Computed values

An ordered monolayer of the sulfonic acid C6H6O3S (R-SO3H → RSO3* + ½ H2, R = phenyl) on bare Pt(111) (3.75 molecules per nm², 1 per cell) was studied in optB88-vdW on rev-vdW-DF2 geometries (remark: this kind of calculation missed its lab check; such changes were mostly too negative; noisy by about 0.05 eV; includes a rearrangement of the surface), where its work function shift relative to the uncoated surface equals -2.69 eV. Within PBEsol on HSE06 geometries, a Hg-on-Ga substitution in wurtzite GaN (charge +1, spin 1, about Cs symmetry, nucleus: N with 3 Ga at 1.91 to 1.95 Å and 1 Hg at 2.12 Å, 3.57 Å from the atom with the most spin, mean of 2 alike) is found to have an isotropic part of the nitrogen-14 hyperfine tensor of 1.35 MHz, a ¹⁴N anisotropic hyperfine constant b (A∥ = a + 2b) of 2.09 MHz, a quadrupolar coupling constant CQ for nitrogen-14 of 0.77 MHz and a Voronoi spin population of the atom of 0.128 electrons. Within PBEsol ΔSCF on r2SCAN+rVV10 geometries, a Si atom (bonded to 2 F, and to O and Hf of the surface) of intact adsorbed SiF2 on hydroxylated monoclinic HfO2 (-111) facet with 2.3 terminal OH and 2.3 μ-OH groups per nm² (surface coverage 0.76 nm⁻²) (remark: its lab check passed, but had no case like this) is found to have a Si 2p3/2 core ionization energy (relative to the vacuum level of the surface with no adsorbate, calibrated using one experimental peak) of 107.03 eV. Within rev-vdW-DF2, Rh(CH2CHCHCH2)Cp adsorbed on Rh(111) precovered with 1.9 (Cp) per nm² (1.57 nm² cell) is found to have a Bader net charge Q_ads of -0.15 e, an adsorption-induced work function change of -0.20 eV and a top harmonic vibrational frequency of the adsorbed species of 3129 cm^-1. Within r2SCAN+rVV10, one adsorbed copper atom on a dimerized Ge(100)-(2×1) surface whose dimer atoms each carry a single hydrogen atom is found to have a shortest adatom–Ge bond length at the saddle point of the hop with the lowest activation energy of 2.36 Å, an adatom z coordinate at the saddle point of the easiest hop, with the clean surface's topmost atom at z = 0 of -1.22 Å, a Bader charge at the saddle point for the most favorable hop of 0.07 e and an abs(ms) of the adatom from Hirshfeld partitioning, saddle point of the lowest-barrier hop of 0.06 μB. Within r2SCAN ΔSCF on r2SCAN+rVV10 geometries, a surface O atom (bonded to O and 5 La; 3.5 Å below the adsorbate-free surface's top heavy atom) beside reacted ClF3 (split into ClF2 (on La) and F (on La)) on (0001)-oriented hexagonal La2O3 with a hydroxylated surface carrying 10.0 OH sites per nm² (surface coverage 0.83 nm⁻²) (remark: its lab check passed, but had no case like this; one of several forms of this termination; the surface is metastable, as it has a lower form; the substrate's O line converged slowly; other products may be lower; a little less sure, as it converged slowly) is found to have a XPS chemical shift of O 1s from the substrate component of 3.06 eV and a core-hole screening contribution to the O 1s BE shift relative to the substrate signal of 0.43 eV. A Be-on-B substitution complexed with a Mg-on-B substitution in zinc-blende BN (global-minimum configuration found for each charge state) was studied in HSE (remark: not checked against measurements), where its change in charged-state formation energy at EF = VBM, q = -1, hydrostatic ΔV/V = -1.5% equals 475 meV, its change in charged-state formation energy at EF = VBM, q = -1, hydrostatic ΔV/V = +1.5% equals -469 meV, its formation energy shift for q = -1 at EF = EV under -2% in-plane biaxial strain on (001), energetically preferred orientation equals 729 meV, its formation energy shift for q = -1 at EF = EV under +2% in-plane biaxial strain on (001), energetically preferred orientation equals -1246 meV, its ΔE_form (-1% strain, uniaxial stress ∥ [110], q = -1, EF at VBM, most stable orientation) equals 101 meV and its ΔE_form (+1% strain, uniaxial stress ∥ [110], q = -1, EF at VBM, most stable orientation) equals -328 meV. Within LAK with a full core hole on r2SCAN geometries, an O atom (neighbours Ga at 1.83 Å (which has 4 O), In at 2.13 Å (5 O), In at 2.16 Å (6 O)) in amorphous In-Ga-Zn oxide (In:Ga:Zn = 2:1:1) (defect-free, quenched sample 5, 1 eV broadening, energy scale calibrated to ZnO's measured peak) (remark: not checked against measurements; a learned potential made the glass) is found to have an O K-edge XAS peak cross-section (1st of 3 peaks) of 0.92 Mb, a σ_peak (O K-edge, 2nd of 3 peaks) of 0.76 Mb and an absolute height of the 3rd of 3 oxygen K-edge absorption peaks of 0.62 Mb. The band of the bend of OH bonded to three Y (the higher in wavenumber of 2 such; one mode per cell) at the reacting site after the step O-H* + MoO2Cl2 → O-MoO2Cl* + HCl on Y2O3(111) (bixbyite, hydroxylated, 3.1 bridging OH/nm²) (supercell cross-section 1.9 nm²) was studied in r2SCAN+rVV10 (remark: such values missed their lab check in r2SCAN+rVV10; the product may have lower forms), where its harmonic vibrational frequency equals 613 cm^-1 and its vibrational wavenumber in the harmonic approximation with hydrogen exchanged for deuterium equals 449 cm^-1. Within HSE, an O vacancy with added S near the interface of HfO2/SiO2 on Si0.75Ge0.25(001) strained to Si (in a-SiO2, 0.1 Å from Si0.75Ge0.25/SiO2 interface 1 at the top Si0.75Ge0.25(001) surface) (remark: one site in one model; not checked against measurements) is found to have a passivation reaction energy (negative if exothermic) exchanging atoms with orthorhombic S8 (Fermi level at mid-gap of Si0.75Ge0.25) of -0.80 eV and a passivation reaction energy (negative if exothermic) from H2S, releasing H2 (Fermi level at mid-gap of Si0.75Ge0.25) of -0.38 eV. Within binary-encounter-Bethe (BEB) theory on Hartree-Fock orbitals with an ωB97M-V threshold, gaseous TaFCl (name: chlorofluorotantalum) (remark: not checked against measurements; a ground state's spin is unsure) is found to have a total cross section for ionization by electron impact at 10 eV of 0.382 Å², a total cross section for ionization by electron impact at 12 eV of 0.938 Å² and a total cross section for ionization by electron impact at 15 eV of 2.08 Å². A Si atom (in F3Si; bonded to 3 F, and to O of the surface) of reacted SiF4 (split into F3Si (on O and Ti) and F (on Ti)) on pristine anatase TiO2(101) (surface coverage 0.86 nm⁻²) was studied in r2SCAN ΔSCF on r2SCAN+rVV10 geometries (remark: not checked against measurements; other products may be lower), where its Si 2p3/2 binding energy shift relative to Si bonded to 4 F in gas-phase SiF4 equals -2.42 eV, its initial-state component of the Si 2p3/2 binding energy shift with respect to Si coordinated by 4 F atoms in gaseous SiF4 equals -0.48 eV and its final-state contribution to the Si 2p3/2 core-level shift relative to Si bonded to 4 F in gas-phase SiF4 equals -1.94 eV.